Calculated properties

## tetragonal VMoO₅ [#85], +2.4% shear strain between [001] and [110]
r2SCAN meta-GGA results
⟨dNN⟩: 1.724 angstrom
shortest bond length from Mo to its first coordination sphere: 1.768 angstrom
longest Mo–X distance (X = first-shell neighbor): 1.769 angstrom

## tetragonal ordered ZnS₀.₅Se₀.₅ [#115], +3% biaxial strain in the (001) plane, other dimensions held
DFT (PBE) results
⟨dNN⟩: 2.450 angstrom
shortest bond length from Se to its first coordination sphere: 2.511 angstrom
longest Se–X distance (X = first-shell neighbor): 2.511 angstrom

## Sb₂Se₃, two-dimensional (2D) nanosheet, on the lattice of Sb2S3
DFT (PBE) results
⟨dNN⟩: 2.667 angstrom
vertical distance between the top and bottom atoms: 5.704 angstrom
mean distance between the Se site and its first-shell neighbors: 2.717 angstrom

## wurtzite GaAs [P63mc], +2% biaxial strain in the (10-10) plane, other dimensions held
DFT (PBEsol) results
⟨dNN⟩: 2.468 angstrom
shortest bond length from Ga to its first coordination sphere: 2.468 angstrom
longest Ga–X distance (X = first-shell neighbor): 2.502 angstrom

## monoclinic MgZn₂O₃ [#8], +2% biaxial strain in the (010) plane, other dimensions held
DFT (PBE) results
⟨dNN⟩: 2.020 angstrom
shortest bond length from O to its first coordination sphere: 2.004 angstrom
longest O–X distance (X = first-shell neighbor): 2.049 angstrom

## rhombohedral LiAg [#166], on the lattice of LiCu
DFT (PBE) results
⟨dNN⟩: 2.617 angstrom
average nearest-neighbor distance at the 12-coordinate Ag site: 2.631 angstrom

## IrCo [Pm], -3% biaxial strain in the (010) plane, other dimensions held
DFT (PBE) results
⟨dNN⟩: 2.479 angstrom
shortest bond length from Co to its first coordination sphere: 2.446 angstrom
longest Co–X distance (X = first-shell neighbor): 2.667 angstrom

## hexagonal BaSrZr₂S₆ [#187], on the lattice of BaSrTi2S6
DFT (PBEsol) results
⟨dNN⟩: 2.660 angstrom
average nearest-neighbor distance at the 6-coordinate Zr site: 2.502 angstrom

## monoclinic HfGe₃O₈ [#12], on the lattice of HfTi3O8
DFT (PBEsol) results
⟨dNN⟩: 1.945 angstrom
average nearest-neighbor distance at the 6-coordinate Ge site: 1.959 angstrom

## Pb3Zn2S3Se2 [Cm], on the lattice of Cd3Zn2S3Se2
r2SCAN meta-GGA results
⟨dNN⟩: 2.506 angstrom
average nearest-neighbor distance at the 4-coordinate Pb site: 2.960 angstrom

## monoclinic WSSe [#8], +3% uniaxial strain along [010], other dimensions held
PBE+D3(BJ) results
⟨dNN⟩: 2.450 angstrom
shortest bond length from S to its first coordination sphere: 2.400 angstrom
longest S–X distance (X = first-shell neighbor): 2.432 angstrom

## orthorhombic ordered Hf₀.₇₅Zr₀.₂₅ [#25], +2.4% biaxial strain in the (010) plane, other dimensions held
DFT (PBEsol) results
⟨dNN⟩: 3.131 angstrom
shortest bond length from Hf to its first coordination sphere: 3.128 angstrom
longest Hf–X distance (X = first-shell neighbor): 3.257 angstrom

## monoclinic HfWTi₂C₄ [#12], +1.8% shear strain between [100] and [010]
DFT (PBE) results
⟨dNN⟩: 2.175 angstrom
shortest bond length from W to its first coordination sphere: 2.186 angstrom
longest W–X distance (X = first-shell neighbor): 2.217 angstrom

## rhombohedral InGa₄P₃As₂ [#160], +3% uniaxial strain along [0001], other dimensions held
DFT (PBE) results
⟨dNN⟩: 2.470 angstrom
shortest bond length from P to its first coordination sphere: 2.435 angstrom
longest P–X distance (X = first-shell neighbor): 2.623 angstrom

## LaZn2 [P6/mmm], +2.25% shear strain between [1-100] and [0001]
DFT (PBEsol) results
⟨dNN⟩: 2.822 angstrom
shortest bond length from La to its first coordination sphere: 3.153 angstrom
longest La–X distance (X = first-shell neighbor): 3.507 angstrom

## InScSTe₂, two-dimensional (2D) nanosheet, +1% biaxial strain in its plane
DFT (PBEsol) results
⟨dNN⟩: 2.748 angstrom
vertical distance between the top and bottom atoms: 6.440 angstrom
shortest bond length from Te to its first coordination sphere: 2.816 angstrom
longest Te–X distance (X = first-shell neighbor): 3.100 angstrom

## Cd2Zn3Se5 [R3m], on the lattice of Cd2Zn3S5
DFT (PBEsol) results
⟨dNN⟩: 2.369 angstrom
average nearest-neighbor distance at the 4-coordinate Se site: 2.408 angstrom

## hexagonal HfZrPd₂Al₂ [#189], on the lattice of HfZrNi2Al2
DFT (PBEsol) results
⟨dNN⟩: 2.566 angstrom
mean distance between the Pd site and its first-shell neighbors: 2.608 angstrom

## GaSbSeTe₂, two-dimensional (2D) nanosheet, on the lattice of InSbSeTe2
DFT (PBEsol) results
⟨dNN⟩: 2.852 angstrom
vertical distance between the top and bottom atoms: 6.382 angstrom
average nearest-neighbor distance at the 6-coordinate Ga site: 2.814 angstrom

## monoclinic In₃Al₃As₂Sb₄ [#8], +2.25% uniaxial strain along [001], other dimensions held
DFT (PBE) results
⟨dNN⟩: 2.689 angstrom
shortest bond length from Al to its first coordination sphere: 2.617 angstrom
longest Al–X distance (X = first-shell neighbor): 2.819 angstrom

## WMo3Te8 [Pm], +2% biaxial strain in the (001) plane, other dimensions held
PBE+D3(BJ) results
⟨dNN⟩: 2.737 angstrom
shortest bond length from W to its first coordination sphere: 2.703 angstrom
longest W–X distance (X = first-shell neighbor): 2.920 angstrom

## rhombohedral ordered Ga₀.₅In₀.₅N [#166], on the lattice of ScInN2
DFT (PBE) results
⟨dNN⟩: 2.276 angstrom
average nearest-neighbor distance at the 6-coordinate Ga site: 2.242 angstrom

## trigonal Co₃Cu₂ [#164], +3.6% uniaxial strain along [0001], other dimensions held
DFT (PBEsol) results
⟨dNN⟩: 2.457 angstrom
shortest bond length from Co to its first coordination sphere: 2.441 angstrom
longest Co–X distance (X = first-shell neighbor): 2.595 angstrom

## SnSTe, two-dimensional (2D) nanosheet
DFT (PBE) results
⟨dNN⟩: 2.830 angstrom
vertical distance between the top and bottom atoms: 4.061 angstrom
a-axis lattice constant: 3.638 angstrom
average nearest-neighbor distance at the 6-coordinate Sn site: 2.943 angstrom